Simulation summary

Formula & Symmetry & Case & Method & Remark & Result \\
\hline
Y$_{8}$GaP$_{3}$Se$_{4}$ & R$\bar{3}$m & - & vdW-DF3-opt2 & - & N(E) within ~0.4 eV of E$_{F}$ 0.307 states/eV per atom \\
CoIn4 & Pm-3m & - & mBEEF & - & N(E) within ~0.4 eV of E$_{F}$ 0.425 states/eV per atom \\
Mg8Ag2In & Imm2 & - & mTASK & - & N(E) within ~0.4 eV of E$_{F}$ 0.254 states/eV per atom \\
AuCu$_{7}$Sn$_{8}$ & P2/m & V$_{Cu}^{0}$ (site 4 of 5), simulation box of 32 atoms & AM05 & - & N(E) within ~0.4 eV of E$_{F}$ 0.349 states/eV per atom \\
HfNb$_{2}$P & Cmcm & Zr$_{Hf}$, on 1 of 6 sublattice sites & PBEsol & - & N(E) within ~0.4 eV of E$_{F}$ 0.522 states/eV per atom \\
TmBi$_{2}$O$_{4}$Cl & P4/mmm & - & r²SCAN & - & N(E) within ~0.4 eV of E$_{F}$ 0.167 states/eV per atom; spin polarization near E$_{F}$ -99.96 %; maximum atom-resolved spin moment 1.931 Bohr magnetons \\
InGa$_{2}$N$_{2}$As & Imm2 & V$_{Ga}^{0}$ (next to 2 N), simulation box of 30 atoms & r²SCAN & - & N(E) within ~0.4 eV of E$_{F}$ 0.092 states/eV per atom \\
Mn5NiS8 & I-4m2 & - & HSE06 & - & N(E) within ~0.4 eV of E$_{F}$ 0.264 states/eV per atom; spin polarization near E$_{F}$ 97.28 %; maximum atom-resolved spin moment 3.933 Bohr magnetons \\
CaInB$_{2}$O$_{6}$ & R$\bar{3}$ & Zn$_{In}$, on 1 of 4 sublattice sites & PBEsol & - & N(E) within ~0.4 eV of E$_{F}$ 0.517 states/eV per atom \\
NbMoSi$_{2}$C$_{4}$ & P3m1 & Sb$_{Si}$ (site 1 of 2), on 1 of 8 sublattice sites & r²SCAN & - & N(E) within ~0.4 eV of E$_{F}$ 0.455 states/eV per atom \\
Ba$_{2}$YZrO$_{6}$ & C2/m & V$_{O}^{0}$ (4-fold site), simulation box of 30 atoms & r²SCAN & - & N(E) within ~0.4 eV of E$_{F}$ 0.642 states/eV per atom \\
2H-NbSe$_{2}$ & - & Fe$_{Nb}$, on 1 of 8 sublattice sites & PBEsol+SOC & - & N(E) within ~0.4 eV of E$_{F}$ 0.559 states/eV per atom; net spin magnetization integrated over the cell 0.126 Bohr magnetons; maximum atom-resolved spin moment 0.024 Bohr magnetons \\
Ta15Nb & Cmmm & Ti substituting for Ta (site 2 of 7), 1 in 45 & r²SCAN & - & N(E) within ~0.4 eV of E$_{F}$ 1.311 states/eV per atom \\
A15 Ta3Au & Pm-3n & Sc substituting for Ta, 16.7% Sc & HISS & - & N(E) within ~0.4 eV of E$_{F}$ 0.595 states/eV per atom \\
SrZn$_{2}$Al$_{6}$ & P4/mmm & - & r2SCAN+SOC & doubtful & N(E) within ~0.4 eV of E$_{F}$ 0.382 states/eV per atom \\
WTi$_{2}$IrO$_{8}$ & Cmm2 & - & r²SCAN & - & N(E) within ~0.4 eV of E$_{F}$ 0.211 states/eV per atom \\
Ti$_{9}$Ta$_{2}$Pd$_{16}$ & Fmm2 & large pair separation & PBEsol & - & N(E) within ~0.4 eV of E$_{F}$ 0.823 states/eV per atom; E$_{int}$ of the pair (< 0 for attraction) 0.220 eV \\
In$_{4}$Ga$_{4}$N$_{7}$As & Pm & Cd$_{Ga}$ (site 2 of 4), 25% Cd substitution & SCAN & - & N(E) within ~0.4 eV of E$_{F}$ 0.101 states/eV per atom \\
V$_{5}$Ga$_{3}$ & I$\bar{4}$m2 & - & HSE06 & - & N(E) within ~0.4 eV of E$_{F}$ 0.434 states/eV per atom \\
TiCo$_{2}$Cu & P4/mmm & V$_{Co}^{0}$, simulation box of 32 atoms & r2SCAN+rVV10 & doubtful & N(E) within ~0.4 eV of E$_{F}$ 0.494 states/eV per atom; spin polarization near E$_{F}$ -58.59 %; net spin magnetization integrated over the cell 5.885 Bohr magnetons; maximum atom-resolved spin moment 1.282 Bohr magnetons \\
CaAg$_{2}$Cu$_{9}$ & C2/m & - & r²SCAN & - & N(E) within ~0.4 eV of E$_{F}$ 0.314 states/eV per atom \\
BaPd$_{2}$P & I4$_{1}$/amd & - & r²SCAN & - & N(E) within ~0.4 eV of E$_{F}$ 0.362 states/eV per atom \\
Ba$_{2}$Mg$_{3}$AlGe$_{4}$ & P$\bar{4}$m2 & Ba$_{i}^{0}$, simulation box of 30 atoms & r²SCAN & - & N(E) within ~0.4 eV of E$_{F}$ 0.195 states/eV per atom \\
Ta$_{2}$CuAl$_{5}$ & P4/mmm & Mn$_{Cu}$, on 1 of 4 sublattice sites & HSE03 & - & N(E) within ~0.4 eV of E$_{F}$ 0.386 states/eV per atom; spin polarization near E$_{F}$ 6.12 %; net spin magnetization integrated over the cell 4.197 Bohr magnetons; maximum atom-resolved spin moment 4.108 Bohr magnetons \\
MnCoP$_{6}$ & C2/m & P$_{Co}^{0}$, simulation box of 32 atoms & HSE06 & - & N(E) within ~0.4 eV of E$_{F}$ 0.048 states/eV per atom; spin polarization near E$_{F}$ -75.64 %; net spin magnetization integrated over the cell 5.992 Bohr magnetons; maximum atom-resolved spin moment 2.224 Bohr magnetons \\
Mg$_{12}$AuIn$_{3}$ & P4/mmm & V$_{Mg}^{0}$ (site 2 of 5), simulation box of 32 atoms & OFR2 & doubtful & N(E) within ~0.4 eV of E$_{F}$ 0.434 states/eV per atom \\
La$_{5}$CSe$_{4}$ & I4 & Te$_{Se}$, on 1 of 12 sublattice sites & HSE06 & - & N(E) within ~0.4 eV of E$_{F}$ 0.374 states/eV per atom \\
Heusler FeCo$_{2}$Ga & - & - & r2SCAN+rVV10 & - & N(E) within ~0.4 eV of E$_{F}$ 0.447 states/eV per atom; spin polarization near E$_{F}$ -18.64 %; maximum atom-resolved spin moment 2.954 Bohr magnetons \\
Pd5In & R32 & Zn substituting for Pd (next to 2 In and 10 Pd), 1 in 20 & PBEsol & doubtful & N(E) within ~0.4 eV of E$_{F}$ 0.727 states/eV per atom \\
FeNiSnO4 & Imma & Cu substituting for Fe, 1 in 4 & optPBE-vdW & doubtful: the average over energy may be far from the value at the Fermi level itself, and can even change the other way & N(E) within ~0.4 eV of E$_{F}$ 0.391 states/eV per atom \\
SrLaAs2O8 & I-4 & Si substituting for As (site 1 of 2), 1 in 4 & SCAN & - & N(E) within ~0.4 eV of E$_{F}$ 0.730 states/eV per atom \\
Sc$_{3}$Pd$_{2}$Ni & P4/mmm & Co$_{Pd}$, on 1 of 8 sublattice sites & r2SCAN+SOC & - & N(E) within ~0.4 eV of E$_{F}$ 0.642 states/eV per atom \\